Crystal & System & Functional & Remark & Charge state with minimum formation energy at the GaAs VBM [e] & Stable defect charge state at E$_{F}$ = E$_{C}$ of GaAs [e] \\
\hline
an As dangling bond (backed by two Ga and one Al) with added F near the interface of Al2O3 on As-terminated GaAs(001) & 1.0 Å into the GaAs from interface 2, the lower As-terminated (001) face of GaAs against Al2O3 & r2SCAN meta-GGA & one site in one model; shallow levels aren't counted; a lower structure may be missing; the passivant doesn't stay bonded at the defect; includes a wider rearrangement of the stack; the defect moves or rebonds away from this site & -1 & -2 \\